DFT (r2SCAN) gives SrAl2HfO6 [P4/mmm] an electron effective mass of 0.60 m₀.

DFT (LDA) gives zinc gallium selenide (ZnGa<sub>2</sub>Se<sub>4</sub>) [I-4, tetragonal] (on the lattice of CdGa2Se4) an electron effective mass of 0.12 m₀.

DFT-PBEsol predicts that KNaSbNbO6 [F-43m] (-1.5% biaxial strain in the (110) plane) (remark: doubtful) has an electron effective mass of 0.35 m₀.

DFT-PBE predicts that Zn<sub>8</sub>S<sub>2</sub>Se<sub>3</sub>Te<sub>3</sub> [Pm, monoclinic] (-3% biaxial strain in the (001) plane) has an electron effective mass of 0.10 m₀.

DFT (LDA) gives Li<sub>2</sub>AuF<sub>5</sub> [Cmcm, orthorhombic] (remark: doubtful: it relaxed to a cell whose proportions differ from the given one's by over 8%) an electron effective mass of 2.10 m₀.

DFT-PBEsol gives HfZrTi2O8 [P2] (+1.5% uniaxial strain along [010]) an electron effective mass of 1.95 m₀.

GLLB-SC gives emplectite (CuBiS<sub>2</sub>) (+3% uniaxial strain along [100]) (remark: doubtful: the k-points may have missed a band edge, or a crossing of bands) an electron effective mass of 0.45 m₀.

revPBE gives a sheet of HAlO2 (+2.4% uniaxial strain in its plane, at right angles to a shortest lattice vector, other dimensions held) an electron effective mass of 0.54 m₀.

DFT (LDA) gives BaCaHf<sub>2</sub>O<sub>6</sub> [P4/mmm, tetragonal] an electron effective mass of 0.45 m₀.

DFT-PBE predicts that Ba2CaWO6 [I4/m] (+2.4% biaxial strain in the (110) plane) has an electron effective mass of 0.89 m₀.

GLLB-SC gives YScInN<sub>3</sub> [C2/m, monoclinic] (remark: doubtful) an electron effective mass of 0.51 m₀.

PBE+D3(BJ) gives W<sub>2</sub>Se<sub>3</sub>Te [Imm2, orthorhombic] (-2.4% biaxial strain in the (010) plane) (remark: doubtful) an electron effective mass of 0.40 m₀.

DFT-PBEsol predicts that Ba<sub>2</sub>PbSn<sub>3</sub>O<sub>9</sub> [P4/mmm, tetragonal] (+3% uniaxial strain along [100], other dimensions held) has an electron effective mass of 0.17 m₀.

LAK predicts that LuAP (LuAlO<sub>3</sub>) [R3c, rhombohedral] (+1.6% biaxial strain in the (0001) plane) has an electron effective mass of 0.39 m₀.

PBE+D3(BJ) predicts that MgB<sub>2</sub>Br<sub>8</sub> [P-3m1, trigonal] has an electron effective mass of 0.57 m₀.

DFT-PBE predicts that GeSi<sub>5</sub>C<sub>6</sub> [P3m1, trigonal] (at 2 GPa) (remark: doubtful: the differences between the cells may be largely numerical noise or rounding) has an electron effective mass of 0.44 m₀.